## alpha-quartz silica, hydrogen–carbon defect pair (H$_{\mathrm{i}}$–C$_{\mathrm{O}}$), M$_{tot}$ = 1 μ_B at q = 0, M$_{tot}$ = 0 μ_B at q = -1
DD-r²SCAN results
remark: such values missed their lab check
Franck–Condon shift d$_{FC}$ in charge state 0, from the geometry of charge state -1: 1.21 eV
Huang–Rhys factor S for relaxation in charge state 0 from the geometry of charge state -1: 20
energy of the effective phonon mode at charge 0, 1D configuration coordinate for the 0/-1 transition: 51 meV
Franck–Condon shift d$_{FC}$ in charge state -1, from the geometry of charge state 0: 1.20 eV
Huang–Rhys factor S for relaxation in charge state -1 from the geometry of charge state 0: 19
energy of the effective phonon mode at charge -1, 1D configuration coordinate for the 0/-1 transition: 53 meV

## IGZO in P2/m, no. 10, nitrogen on the oxygen site (NO), ordered cations, at the O site with nearest neighbours 2 Ga + 2 Zn (d$_{avg}$ = 2.03 Å), spin moment 1 μB in the 0 charge state and 0 μB in the -1 charge state
hybrid DFT (HSE06) results
remark: such values missed their lab check
Franck–Condon shift d$_{FC}$ in charge state 0, from the geometry of charge state -1: 1.03 eV
Huang–Rhys factor S for relaxation in charge state 0 from the geometry of charge state -1: 36
energy of the effective phonon mode at charge 0, 1D configuration coordinate for the 0/-1 transition: 24 meV
Franck–Condon shift d$_{FC}$ in charge state -1, from the geometry of charge state 0: 1.18 eV
Huang–Rhys factor S for relaxation in charge state -1 from the geometry of charge state 0: 36
energy of the effective phonon mode at charge -1, 1D configuration coordinate for the 0/-1 transition: 29 meV

## β-silicon nitride in P6$_3$/m, no. 176, antimony on the nitrogen site (SbN), N site with Si coordination number 3 and average bond distance 1.74 Å, supercell moment 0 μB for charge +2, 1 μB for charge +1, metastable atomic arrangement for charge +2
HISS results
remark: it has rearranged away from the named sites; one charge is never the lowest (negative U); such values missed their lab check
Franck–Condon shift d$_{FC}$ in charge state +2, from the geometry of charge state +1: 1.37 eV
Huang–Rhys factor S for relaxation in charge state +2 from the geometry of charge state +1: 32
energy of the effective phonon mode at charge +2, 1D configuration coordinate for the +2/+1 transition: 38 meV
Franck–Condon shift d$_{FC}$ in charge state +1, from the geometry of charge state +2: 1.27 eV
Huang–Rhys factor S for relaxation in charge state +1 from the geometry of charge state +2: 31
energy of the effective phonon mode at charge +1, 1D configuration coordinate for the +2/+1 transition: 36 meV

## beta-gallium oxide, carbon on the oxygen site (CO), at the O site with 3 Ga neighbors (average distance 1.87 Å), spin moment 1 μB in the +5 charge state and 0 μB in the +4 charge state
DFT (r2SCAN) results
remark: it has rearranged away from the named sites; the same atoms are lower as another defect; an unsure charge correction; one charge would lose its carrier to a band; such values missed their lab check
Franck–Condon shift d$_{FC}$ in charge state +4, from the geometry of charge state +5: 2.10 eV

## 4H-silicon carbide, vacancy–fluorine defect pair (VSi–FC), at the h site of Si and the k site of C, spin moment 1 μB in charge state +2 and 2 μB in charge state +1
DD-r²SCAN results
remark: may be a broken-symmetry spin state; such values missed their lab check
Franck–Condon shift d$_{FC}$ in charge state +2, from the geometry of charge state +1: 0.28 eV
Huang–Rhys factor S for relaxation in charge state +2 from the geometry of charge state +1: 4.2
energy of the effective phonon mode at charge +2, 1D configuration coordinate for the +2/+1 transition: 54 meV
Franck–Condon shift d$_{FC}$ in charge state +1, from the geometry of charge state +2: 0.28 eV
Huang–Rhys factor S for relaxation in charge state +1 from the geometry of charge state +2: 4.2
energy of the effective phonon mode at charge +1, 1D configuration coordinate for the +2/+1 transition: 54 meV

## 2H-molybdenum disulfide, vacant molybdenum site (VMo), M$_{tot}$ = 0 μ_B at q = 0, M$_{tot}$ = 1 μ_B at q = -1
hybrid DFT (HSE06) results
remark: the spin is unsure; may be a broken-symmetry spin state; such values missed their lab check
Franck–Condon shift d$_{FC}$ in charge state 0, from the geometry of charge state -1: 0.03 eV
Huang–Rhys factor S for relaxation in charge state 0 from the geometry of charge state -1: 1.1
energy of the effective phonon mode at charge 0, 1D configuration coordinate for the 0/-1 transition: 25 meV
Franck–Condon shift d$_{FC}$ in charge state -1, from the geometry of charge state 0: 0.03 eV
Huang–Rhys factor S for relaxation in charge state -1 from the geometry of charge state 0: 1.1
energy of the effective phonon mode at charge -1, 1D configuration coordinate for the 0/-1 transition: 26 meV

## gallium nitride, vacancy–vacancy defect pair (VN–VGa), M$_{tot}$ = 1 μ_B at q = +1, M$_{tot}$ = 0 μ_B at q = 0
hybrid DFT (HSE06) results
remark: such values missed their lab check
Franck–Condon shift d$_{FC}$ in charge state +1, from the geometry of charge state 0: 0.55 eV
Huang–Rhys factor S for relaxation in charge state +1 from the geometry of charge state 0: 13
energy of the effective phonon mode at charge +1, 1D configuration coordinate for the +1/0 transition: 35 meV
Franck–Condon shift d$_{FC}$ in charge state 0, from the geometry of charge state +1: 0.65 eV
Huang–Rhys factor S for relaxation in charge state 0 from the geometry of charge state +1: 15
energy of the effective phonon mode at charge 0, 1D configuration coordinate for the +1/0 transition: 38 meV

## silicon, cadmium interstitial (Cd$_{\mathrm{i}}$), M$_{tot}$ = 0 μ_B at q = +2, M$_{tot}$ = 1 μ_B at q = +1
HISS results
remark: one charge is never the lowest (negative U); such values missed their lab check
Franck–Condon shift d$_{FC}$ in charge state +2, from the geometry of charge state +1: 0.01 eV
Huang–Rhys factor S for relaxation in charge state +2 from the geometry of charge state +1: 0.34
energy of the effective phonon mode at charge +2, 1D configuration coordinate for the +2/+1 transition: 33 meV
Franck–Condon shift d$_{FC}$ in charge state +1, from the geometry of charge state +2: 0.01 eV
Huang–Rhys factor S for relaxation in charge state +1 from the geometry of charge state +2: 0.32
energy of the effective phonon mode at charge +1, 1D configuration coordinate for the +2/+1 transition: 33 meV